Within r2SCAN meta-GGA, MoAgZn2 (P4/mmm) is found to have an imaginary part of the dielectric constant due to interband transitions at 0.5 eV of 15, an imaginary part of the dielectric constant due to interband transitions at 0.75 eV of 23, an imaginary part of the dielectric constant due to interband transitions at 1 eV of 24, an imaginary part of the dielectric constant due to interband transitions at 1.25 eV of 32, an imaginary part of the dielectric constant due to interband transitions at 1.5 eV of 30 and an imaginary part of the dielectric constant due to interband transitions at 2 eV of 21.
Within r2SCAN meta-GGA, tetragonal AlIr2TaY (I-4m2) is found to have an imaginary part of the dielectric constant due to interband transitions at 3 eV of 13 and an imaginary part of the dielectric constant due to interband transitions at 5 eV of 10.
Within r2SCAN meta-GGA, tetragonal CZr2 (P4_2/mnm) is found to have an imaginary part of the dielectric constant due to interband transitions at 0.5 eV of 29, an imaginary part of the dielectric constant due to interband transitions at 0.75 eV of 23, an imaginary part of the dielectric constant due to interband transitions at 1 eV of 18, an imaginary part of the dielectric constant due to interband transitions at 1.25 eV of 19, an imaginary part of the dielectric constant due to interband transitions at 1.5 eV of 13 and an imaginary part of the dielectric constant due to interband transitions at 2 eV of 11.
CoPd4Cu (P4/mmm) was studied in r2SCAN meta-GGA, where its imaginary part of the dielectric constant due to interband transitions at 3 eV equals 10 and its imaginary part of the dielectric constant due to interband transitions at 5 eV equals 5.4.
tetragonal Pt4Rh5 (I4/mmm) was studied in r2SCAN meta-GGA, where its imaginary part of the dielectric constant due to interband transitions at 3 eV equals 14 and its imaginary part of the dielectric constant due to interband transitions at 5 eV equals 4.0.
hexagonal Ca2YZn6 (P6/mmm) was studied in r2SCAN meta-GGA, where its imaginary part of the dielectric constant due to interband transitions at 0.5 eV equals 62, its imaginary part of the dielectric constant due to interband transitions at 0.75 eV equals 42, its imaginary part of the dielectric constant due to interband transitions at 1 eV equals 32, its imaginary part of the dielectric constant due to interband transitions at 1.25 eV equals 24, its imaginary part of the dielectric constant due to interband transitions at 1.5 eV equals 15 and its imaginary part of the dielectric constant due to interband transitions at 2 eV equals 7.4.
hexagonal CoGa3Sn2Y3 (P-62m) was studied in r2SCAN meta-GGA, where its imaginary part of the dielectric constant due to interband transitions at 3 eV equals 21 and its imaginary part of the dielectric constant due to interband transitions at 5 eV equals 7.5.
tetragonal NiSb2Sm (P4/nmm) was studied in r2SCAN meta-GGA, where its imaginary part of the dielectric constant due to interband transitions at 0.5 eV equals 98, its imaginary part of the dielectric constant due to interband transitions at 0.75 eV equals 51, its imaginary part of the dielectric constant due to interband transitions at 1 eV equals 31, its imaginary part of the dielectric constant due to interband transitions at 1.25 eV equals 24, its imaginary part of the dielectric constant due to interband transitions at 1.5 eV equals 14 and its imaginary part of the dielectric constant due to interband transitions at 2 eV equals 9.8.
Within r2SCAN meta-GGA, cubic CrW3 (Fm-3m) is found to have an imaginary part of the dielectric constant due to interband transitions at 3 eV of 25 and an imaginary part of the dielectric constant due to interband transitions at 5 eV of 21.
Within r2SCAN meta-GGA, cubic BiMgRh (F-43m) is found to have an imaginary part of the dielectric constant due to interband transitions at 0.5 eV of 40, an imaginary part of the dielectric constant due to interband transitions at 0.75 eV of 35, an imaginary part of the dielectric constant due to interband transitions at 1 eV of 13, an imaginary part of the dielectric constant due to interband transitions at 1.25 eV of 7.6, an imaginary part of the dielectric constant due to interband transitions at 1.5 eV of 5.2 and an imaginary part of the dielectric constant due to interband transitions at 2 eV of 9.9.
tetragonal AcOPRh (P4/nmm) was studied in r2SCAN meta-GGA, where its imaginary part of the dielectric constant due to interband transitions at 0.5 eV equals 6.2, its imaginary part of the dielectric constant due to interband transitions at 0.75 eV equals 8.2, its imaginary part of the dielectric constant due to interband transitions at 1 eV equals 3.4, its imaginary part of the dielectric constant due to interband transitions at 1.25 eV equals 2.6, its imaginary part of the dielectric constant due to interband transitions at 1.5 eV equals 1.7 and its imaginary part of the dielectric constant due to interband transitions at 2 eV equals 5.5.
Within r2SCAN meta-GGA, VPdGa2 (P4/mmm) is found to have an imaginary part of the dielectric constant due to interband transitions at 3 eV of 15 and an imaginary part of the dielectric constant due to interband transitions at 5 eV of 9.7.
orthorhombic NNb2 (Pnnm) was studied in r2SCAN meta-GGA, where its imaginary part of the dielectric constant due to interband transitions at 3 eV equals 16 and its imaginary part of the dielectric constant due to interband transitions at 5 eV equals 12.
Pd4Ag4Au5 (I4/m) was studied in r2SCAN meta-GGA, where its imaginary part of the dielectric constant due to interband transitions at 3 eV equals 9.1 and its imaginary part of the dielectric constant due to interband transitions at 5 eV equals 4.7.
V3Cu2 (I4/mmm) was studied in r2SCAN meta-GGA, where its imaginary part of the dielectric constant due to interband transitions at 0.5 eV equals 66, its imaginary part of the dielectric constant due to interband transitions at 0.75 eV equals 40, its imaginary part of the dielectric constant due to interband transitions at 1 eV equals 43, its imaginary part of the dielectric constant due to interband transitions at 1.25 eV equals 42, its imaginary part of the dielectric constant due to interband transitions at 1.5 eV equals 33 and its imaginary part of the dielectric constant due to interband transitions at 2 eV equals 29.
orthorhombic AuIr2Zn8 (Cmmm) was studied in r2SCAN meta-GGA, where its imaginary part of the dielectric constant due to interband transitions at 3 eV equals 14 and its imaginary part of the dielectric constant due to interband transitions at 5 eV equals 7.2.
LaCu2GeSi (I4mm) was studied in r2SCAN meta-GGA, where its imaginary part of the dielectric constant due to interband transitions at 3 eV equals 14 and its imaginary part of the dielectric constant due to interband transitions at 5 eV equals 10.
Within r2SCAN meta-GGA, orthorhombic Ga2Pd3Sr3 (Cmcm) is found to have an imaginary part of the dielectric constant due to interband transitions at 3 eV of 7.4 and an imaginary part of the dielectric constant due to interband transitions at 5 eV of 3.4.
orthorhombic FePt3 (Cmmm) was studied in r2SCAN meta-GGA, where its imaginary part of the dielectric constant due to interband transitions at 3 eV equals 14 and its imaginary part of the dielectric constant due to interband transitions at 5 eV equals 6.0.
monoclinic Mg8Pd2Si (C2/m) was studied in r2SCAN meta-GGA, where its imaginary part of the dielectric constant due to interband transitions at 0.5 eV equals 68, its imaginary part of the dielectric constant due to interband transitions at 0.75 eV equals 49, its imaginary part of the dielectric constant due to interband transitions at 1 eV equals 42, its imaginary part of the dielectric constant due to interband transitions at 1.25 eV equals 34, its imaginary part of the dielectric constant due to interband transitions at 1.5 eV equals 27 and its imaginary part of the dielectric constant due to interband transitions at 2 eV equals 23.
LaNi2In2 (C2/m) was studied in r2SCAN meta-GGA, where its imaginary part of the dielectric constant due to interband transitions at 0.5 eV equals 55, its imaginary part of the dielectric constant due to interband transitions at 0.75 eV equals 36, its imaginary part of the dielectric constant due to interband transitions at 1 eV equals 33, its imaginary part of the dielectric constant due to interband transitions at 1.25 eV equals 26, its imaginary part of the dielectric constant due to interband transitions at 1.5 eV equals 20 and its imaginary part of the dielectric constant due to interband transitions at 2 eV equals 16.
Within r2SCAN meta-GGA, orthorhombic HfMg2Zn6 (Immm) is found to have an imaginary part of the dielectric constant due to interband transitions at 3 eV of 15 and an imaginary part of the dielectric constant due to interband transitions at 5 eV of 4.8.
LaZnAl3 (I-4m2) was studied in r2SCAN meta-GGA, where its imaginary part of the dielectric constant due to interband transitions at 0.5 eV equals 65, its imaginary part of the dielectric constant due to interband transitions at 0.75 eV equals 39, its imaginary part of the dielectric constant due to interband transitions at 1 eV equals 40, its imaginary part of the dielectric constant due to interband transitions at 1.25 eV equals 39, its imaginary part of the dielectric constant due to interband transitions at 1.5 eV equals 30 and its imaginary part of the dielectric constant due to interband transitions at 2 eV equals 27.
Within r2SCAN meta-GGA, Au5SiSb (P4/mmm) is found to have an imaginary part of the dielectric constant due to interband transitions at 3 eV of 13 and an imaginary part of the dielectric constant due to interband transitions at 5 eV of 5.3.
Within r2SCAN meta-GGA, orthorhombic Ga2In3Sr (Immm) is found to have an imaginary part of the dielectric constant due to interband transitions at 0.5 eV of 106, an imaginary part of the dielectric constant due to interband transitions at 0.75 eV of 66, an imaginary part of the dielectric constant due to interband transitions at 1 eV of 48, an imaginary part of the dielectric constant due to interband transitions at 1.25 eV of 34, an imaginary part of the dielectric constant due to interband transitions at 1.5 eV of 27 and an imaginary part of the dielectric constant due to interband transitions at 2 eV of 29.
rhombohedral Ir3Sn4 (R-3m) was studied in r2SCAN meta-GGA, where its imaginary part of the dielectric constant due to interband transitions at 3 eV equals 13 and its imaginary part of the dielectric constant due to interband transitions at 5 eV equals 11.
Sc4Pt3Sn (R-3m) was studied in r2SCAN meta-GGA, where its imaginary part of the dielectric constant due to interband transitions at 3 eV equals 10 and its imaginary part of the dielectric constant due to interband transitions at 5 eV equals 13.
Within r²SCAN+rVV10, rhombohedral Ge3PTe4Y8 (R-3m) is found to have an imaginary part of the dielectric constant due to interband transitions at 0.5 eV of 0.72, an imaginary part of the dielectric constant due to interband transitions at 0.75 eV of 0.96, an imaginary part of the dielectric constant due to interband transitions at 1 eV of 2.9, an imaginary part of the dielectric constant due to interband transitions at 1.25 eV of 7.6, an imaginary part of the dielectric constant due to interband transitions at 1.5 eV of 12 and an imaginary part of the dielectric constant due to interband transitions at 2 eV of 11.
rhombohedral AlBa2PPd6 (R-3m) was studied in r2SCAN meta-GGA, where its imaginary part of the dielectric constant due to interband transitions at 3 eV equals 11 and its imaginary part of the dielectric constant due to interband transitions at 5 eV equals 4.9.
orthorhombic AuB2Zr2 (Cmmm) was studied in r2SCAN meta-GGA, where its imaginary part of the dielectric constant due to interband transitions at 3 eV equals 13 and its imaginary part of the dielectric constant due to interband transitions at 5 eV equals 8.3.
rhombohedral Ag2Au4CaGa (R-3m) was studied in r2SCAN meta-GGA, where its imaginary part of the dielectric constant due to interband transitions at 0.5 eV equals 59, its imaginary part of the dielectric constant due to interband transitions at 0.75 eV equals 70, its imaginary part of the dielectric constant due to interband transitions at 1 eV equals 45, its imaginary part of the dielectric constant due to interband transitions at 1.25 eV equals 35, its imaginary part of the dielectric constant due to interband transitions at 1.5 eV equals 30 and its imaginary part of the dielectric constant due to interband transitions at 2 eV equals 18.
Within r2SCAN meta-GGA, monoclinic Ga5Mg5Pd2 (C2/m) is found to have an imaginary part of the dielectric constant due to interband transitions at 0.5 eV of 76, an imaginary part of the dielectric constant due to interband transitions at 0.75 eV of 62, an imaginary part of the dielectric constant due to interband transitions at 1 eV of 51, an imaginary part of the dielectric constant due to interband transitions at 1.25 eV of 43, an imaginary part of the dielectric constant due to interband transitions at 1.5 eV of 31 and an imaginary part of the dielectric constant due to interband transitions at 2 eV of 21.